DFT results

DFT-r2SCAN gives an In atom (bonded to 5 O; 3.23 Å from the defect) at an O vacancy holding one H (charge +1; as H on metal; the missing O was bonded to 3 In; nearest metals In at 2.1 Å, In at 2.2 Å, In at 2.4 Å, In at 3.1 Å and In at 3.2 Å) in a-InGaZnO (In:Ga:Zn = 4:2:3) (remark: such values missed their lab check, which had only other elements; a learned potential made the glass) a ¹¹⁵In NMR quadrupolar coupling parameter C_Q of -105 MHz and an asymmetry ηQ of the quadrupole coupling tensor of 0.49. LAK on r²SCAN geometries gives an In atom (bonded to 5 O; 3.71 Å from the defect) at an O vacancy (charge +2; the missing O was bonded to 1 In and 2 Ga; nearest metals Ga at 1.7 Å, Ga at 1.8 Å, In at 2.1 Å, Ga at 3.0 Å and Ga at 3.2 Å) in amorphous In-Ga-O with In:Ga = 1:1 (remark: such values missed their lab check, which had only other elements; a learned potential made the glass) a ¹¹⁵In NMR quadrupolar coupling parameter C_Q of 268 MHz. HSE06 on r²SCAN geometries gives an In atom (bonded to 5 O; 2.90 Å from the defect) at interstitial H (charge -1; as a hydroxyl; nearest metals Ga at 2.6 Å, Ga at 2.7 Å, Zn at 2.8 Å, In at 2.9 Å and In at 3.0 Å) in amorphous InGaZnO4 of low density (5.53 g/cm³) (remark: such values missed their lab check, which had only other elements; a learned potential made the glass; metals trap two of the electrons, and in HSE06 such forms are almost never as stable as charge +1; includes a lasting rearrangement of the glass) a ¹¹⁵In NMR quadrupolar coupling parameter C_Q of 206 MHz. r²SCAN with semicore states gives an In atom (bonded to 5 O at 2.03 to 2.26 Å) in a-InGaZnO (In:Ga:Zn = 1:2:1) (defect-free quenched configuration #4) (remark: such values missed their lab check, which had only other elements; a learned potential made the glass; the sign means little, as η is near 1) a ¹¹⁵In NMR quadrupolar coupling parameter C_Q of 196 MHz. DFT-r2SCAN gives an In atom (bonded to 4 O and 1 H; to 5 O without the defect; 2.23 Å from the defect) at an O vacancy holding one H (charge +1; as H on metal; the missing O was bonded to 3 In and 1 Ga; nearest metals In at 2.1 Å, Ga at 2.2 Å, In at 2.3 Å, In at 2.7 Å and Zn at 3.0 Å) in a-InGaZnO (In:Ga:Zn = 4:1:1) (remark: such values missed their lab check, which had only other elements; a learned potential made the glass) a ¹¹⁵In NMR quadrupolar coupling parameter C_Q of 291 MHz and an asymmetry ηQ of the quadrupole coupling tensor of 0.70. LAK on r²SCAN geometries predicts that an In atom (bonded to 6 O at 2.10 to 2.44 Å) in a-InGaZnO (In:Ga:Zn = 3:1:1) (defect-free quenched configuration #1) (remark: such values missed their lab check, which had only other elements; a learned potential made the glass) has a ¹¹⁵In NMR quadrupolar coupling parameter C_Q of 118 MHz. LAK on r²SCAN geometries gives an In atom (bonded to 6 O and 1 H; to 7 O without the defect; 1.93 Å from the defect) at interstitial H (charge -1; as H on metal; nearest metals In at 1.9 Å, In at 1.9 Å, Ga at 2.5 Å, Ga at 2.6 Å and In at 3.2 Å) in amorphous In-Ga-O with In:Ga = 2:1 (remark: such values missed their lab check, which had only other elements; a learned potential made the glass; usually not the lowest form at this charge; includes a lasting rearrangement of the glass) a ¹¹⁵In NMR quadrupolar coupling parameter C_Q of -190 MHz. LAK on r²SCAN geometries predicts that an In atom (neighbours O at 2.03, 2.13, 2.22 and 2.24 Å; H at 1.85 Å; nearest metal Ga at 2.85 Å; 1.85 Å from the defect) at an O vacancy holding one H (charge -1; as H on metal; the missing O was bonded to 1 In, 1 Ga and 2 Zn; nearest metals Zn at 2.0 Å, In at 2.1 Å, Zn at 2.3 Å, Ga at 2.4 Å and Zn at 2.9 Å) in a-InGaZnO (In:Ga:Zn = 5:1:6) (remark: such values missed their lab check, which had only other elements; a learned potential made the glass; it may ionize in a larger cell; metals trap two of the electrons, and in HSE06 such forms are almost never as stable as charge +1) has a ¹¹⁵In NMR quadrupolar coupling parameter C_Q of 126 MHz and an asymmetry ηQ of the quadrupole coupling tensor of 0.51. LAK on r²SCAN geometries predicts that an In atom (bonded to 4 O; to 5 O without the defect; 2.53 Å from the defect) at an O vacancy (charge 0; the missing O was bonded to 4 In; nearest metals In at 1.8 Å, In at 2.2 Å, In at 2.3 Å, In at 2.5 Å and In at 3.7 Å) in a-InGaZnO (In:Ga:Zn = 5:1:3) (remark: such values missed their lab check, which had only other elements; a learned potential made the glass) has a ¹¹⁵In NMR quadrupolar coupling parameter C_Q of 304 MHz. HSE06 on r²SCAN geometries predicts that an In atom (bonded to 6 O; 3.20 Å from the defect) at interstitial H (charge +1; as a hydroxyl; nearest metals In at 2.5 Å, In at 2.7 Å, In at 2.7 Å, In at 2.9 Å and In at 3.2 Å) in amorphous In-Ga-O with In:Ga = 3:1 (remark: such values missed their lab check, which had only other elements; a learned potential made the glass) has a ¹¹⁵In NMR quadrupolar coupling parameter C_Q of -225 MHz. LAK on r²SCAN geometries predicts that an In atom (bonded to 4 O and 2 H; to 5 O without the defect; 2.05 Å from the defect) at an O vacancy holding two H (charge 0; as two H on metals; the missing O was bonded to 2 In and 1 Ga; nearest metals Ga at 1.8 Å, In at 2.1 Å, In at 2.4 Å, Ga at 3.4 Å and Zn at 3.5 Å) in a-InGaZnO (In:Ga:Zn = 3:1:2) (remark: such values missed their lab check, which had only other elements; a learned potential made the glass) has a ¹¹⁵In NMR quadrupolar coupling parameter C_Q of 101 MHz. LAK on r²SCAN geometries predicts that an In atom (with a share of the trapped electrons; neighbours O at 2.14, 2.24, 2.37, 2.41 and 2.47 Å; nearest metal In at 2.72 Å; 2.52 Å from the defect) at an O vacancy holding one H (charge -1; as H on metal; the missing O was bonded to 2 In and 2 Ga; nearest metals Ga at 1.9 Å, Ga at 2.4 Å, In at 2.5 Å, In at 2.6 Å and In at 2.7 Å) in amorphous In-Ga oxide (In:Ga = 1:2) (remark: such values missed their lab check, which had only other elements; a learned potential made the glass; metals trap two of the electrons, and in HSE06 such forms are almost never as stable as charge +1) has a ¹¹⁵In NMR quadrupolar coupling parameter C_Q of -315 MHz and an asymmetry ηQ of the quadrupole coupling tensor of 0.67. HSE06 on r²SCAN geometries gives an In atom (bonded to 5 O at 2.05 to 2.40 Å) in a-InGaZnO (In:Ga:Zn = 2:1:1) (defect-free quenched configuration #7) (remark: such values missed their lab check, which had only other elements; a learned potential made the glass) a ¹¹⁵In NMR quadrupolar coupling parameter C_Q of -255 MHz. HSE06 on r²SCAN geometries gives an In atom (bonded to 5 O at 2.08 to 2.23 Å) (the higher in coupling of 2 such) in non-crystalline In2O3 (defect-free quenched configuration #2) (remark: such values missed their lab check, which had only other elements; a learned potential made the glass) a ¹¹⁵In NMR quadrupolar coupling parameter C_Q of -147 MHz. DFT-r2SCAN predicts that an In atom (bonded to 5 O at 2.05 to 2.20 Å) in a-InGaZnO (In:Ga:Zn = 1:1:2) (defect-free quenched configuration #1) (remark: such values missed their lab check, which had only other elements; a learned potential made the glass) has a ¹¹⁵In NMR quadrupolar coupling parameter C_Q of 102 MHz and an asymmetry ηQ of the quadrupole coupling tensor of 0.49. r²SCAN with semicore states gives an In atom (bonded to 5 O at 2.10 to 2.18 Å) (the 3rd highest in coupling of 3 such) in a-InGaZnO (In:Ga:Zn = 10:1:1) (defect-free quenched configuration #2) (remark: such values missed their lab check, which had only other elements; a learned potential made the glass) a ¹¹⁵In NMR quadrupolar coupling parameter C_Q of 184 MHz.